Simulation summary

monoclinic HfO2, Hf-site Y neighboring Hf-site Sc, charge -1, spin 1/2, about C1 symmetry, nucleus: O with 2 Hf at 2.03 to 2.12 Å and 1 Sc at 2.06 Å, 2.8 Å from the atom with the most spin by PBEsol on HSE06 geometries (remark: this charge is never the stable one) → ¹⁷O hyperfine coupling (Axx + Ayy + Azz)/3 -5.13 MHz, ¹⁷O anisotropic hfi parameter (A∥ − a)/2 -12.3 MHz, ¹⁷O CQ -1.28 MHz, site spin magnetisation (Voronoi-cell integration) 0.081 electrons
wurtzite ZnO, Zn-site Na neighboring O-site N, charge +2, spin 1, about C1 symmetry, nucleus: O with 4 Zn at 1.93 to 1.98 Å, 2.99 Å from the atom with the most spin by DD-PBE0 on HSE06 geometries → ¹⁷O hyperfine coupling (Axx + Ayy + Azz)/3 -3.07 MHz, ¹⁷O anisotropic hfi parameter (A∥ − a)/2 -1.42 MHz, ¹⁷O CQ -0.62 MHz, site spin magnetisation (Voronoi-cell integration) 0.014 electrons
zircon-type HfSiO4, Si antisite on the Hf site neighboring Si-site B, charge -2, spin 1/2, about Cs symmetry, nucleus: O with 1 B at 1.54 Å, 1 Si at 1.75 Å and 1 Hf at 2.20 Å, 1.75 Å from the atom with the most spin, mean of 2 alike by DD-PBE0 on HSE06 geometries → ¹⁷O hyperfine coupling (Axx + Ayy + Azz)/3 -15.6 MHz, ¹⁷O anisotropic hfi parameter (A∥ − a)/2 -5.79 MHz, ¹⁷O CQ 4.81 MHz, site spin magnetisation (Voronoi-cell integration) 0.030 electrons
rutile (TiO2), Ti-site W, charge 0, spin 1, about Cs symmetry, nucleus: O with 2 Ti at 1.95 to 2.00 Å and 1 W at 1.99 Å, 4.6 Å from the atom with the most spin, mean of 2 alike by PBEsol on HSE06 geometries → ¹⁷O hyperfine coupling (Axx + Ayy + Azz)/3 1.24 MHz, ¹⁷O anisotropic hfi parameter (A∥ − a)/2 -2.29 MHz, site spin magnetisation (Voronoi-cell integration) 0.035 electrons
cubic Y2O3 (Ia-3), N on O's site next to a vacancy of Y, charge -3, spin 1/2, on the Y site with 6 O at a mean 2.28 Å, about C1 symmetry, nucleus: O with 4 Y at 2.22 to 2.38 Å, 2.89 Å from the atom with the most spin by DD-PBE0 on HSE06 geometries → ¹⁷O hyperfine coupling (Axx + Ayy + Azz)/3 -5.40 MHz, ¹⁷O anisotropic hfi parameter (A∥ − a)/2 -3.22 MHz, ¹⁷O CQ -0.98 MHz, site spin magnetisation (Voronoi-cell integration) 0.020 electrons
rutile SnO2 (P42/mnm), Sn-site Co, charge -1, spin 2, about D2h symmetry, nucleus: O with 2 Sn at 2.03 to 2.04 Å and 1 Co at 2.04 Å, 2.04 Å from the atom with the most spin, mean of 4 alike by DD-PBE0 on HSE06 geometries → ¹⁷O hyperfine coupling (Axx + Ayy + Azz)/3 -15.6 MHz, ¹⁷O anisotropic hfi parameter (A∥ − a)/2 -3.17 MHz, ¹⁷O CQ 5.70 MHz, site spin magnetisation (Voronoi-cell integration) 0.108 electrons
β-Ga2O3 (C2/m), Ga-site Ge neighboring Ga-site Fe, charge 0, spin 2, on the Ga site with 4 O at a mean 1.84 Å and the Ga site with 6 O at a mean 2.00 Å, about C1 symmetry, nucleus: O with 1 Ge at 1.73 Å, 1 Ga at 1.97 Å and 1 Fe at 2.13 Å, 2.13 Å from the atom with the most spin by r2SCAN on HSE06 geometries (remark: in a test radical the isotropic part was over 25% off the all-electron value) → ¹⁷O hyperfine coupling (Axx + Ayy + Azz)/3 -13.7 MHz, ¹⁷O anisotropic hfi parameter (A∥ − a)/2 -1.66 MHz
A-type La2O3, La-site Co, charge +2, spin 3, about Cs symmetry, nucleus: O with 1 Co at 1.84 Å and 3 La at 2.40 Å, 1.84 Å from the atom with the most spin by DD-PBE0 on HSE06 geometries (remark: a lower, rearranged state exists) → ¹⁷O hyperfine coupling (Axx + Ayy + Azz)/3 -11.0 MHz, ¹⁷O anisotropic hfi parameter (A∥ − a)/2 -4.37 MHz, ¹⁷O CQ -3.65 MHz, site spin magnetisation (Voronoi-cell integration) 0.335 electrons